Task: estimate the r2SCAN, with independent particles result for DyCu3Mn4O12 (Im-3, #204).
Answer: extinction coefficient k of the film at 193 nm 0.94 and film refractive index at 193 nm 1.65